Simulation summary

AlN₂Sc (R3m, rhombohedral); BEEF-vdW (remark: without LO-TO splitting); highest-frequency Γ mode without LO–TO splitting 676 1/cm
LaSbZn₂ (P4/mmm, tetragonal); MACE-MPA-0 (machine-learned potential) (remark: without LO-TO splitting); highest-frequency Γ mode without LO–TO splitting 132 1/cm
NaNb3O8 (C2/c); DFT-PBEsol (remark: without LO-TO splitting); highest-frequency Γ mode without LO–TO splitting 883 1/cm
Cd₄Mo (Im3̄m, cubic), on the lattice of MoIn4; HISS (remark: doubtful; without LO-TO splitting); highest-frequency Γ mode without LO–TO splitting 258 1/cm
CN₅Ta₅Ti (P3m1, trigonal); DFT-PBEsol (remark: without LO-TO splitting); highest-frequency Γ mode without LO–TO splitting 695 1/cm
Ag₂GeSTe₂ (Cmc2₁, orthorhombic), at 1 GPa; PET-OMat-S+D3(BJ) (machine-learned potential) (remark: without LO-TO splitting); highest-frequency Γ mode without LO–TO splitting 327 1/cm
CdIn₃Mg₂Sc₆ (C2/m, monoclinic), -1.2% biaxial strain in the (100) plane; PET-MAD-S 1.6 (machine-learned potential) (remark: without LO-TO splitting); highest-frequency Γ mode without LO–TO splitting 282 1/cm
Ge₃Te₄ (R3̄m, rhombohedral); rVV10 (remark: without LO-TO splitting); highest-frequency Γ mode without LO–TO splitting 181 1/cm